Computed values

PBEsol predicts that Mg5ZnO6 (C2/m) (-3.6% uniaxial strain along [100]) has a maximum first-shell Zn–neighbour separation r<sub>max</sub> of 2.162 Å and an average lateral strain of 1.011 %.
PBEsol gives Mg1 N4 Si2 Zn1 (No. 4) ((001) biaxial strain, ε = +0.75%) a maximum first-shell Zn–neighbour separation r<sub>max</sub> of 2.069 Å and a relative change in the (001) interplanar spacing of -0.572 %.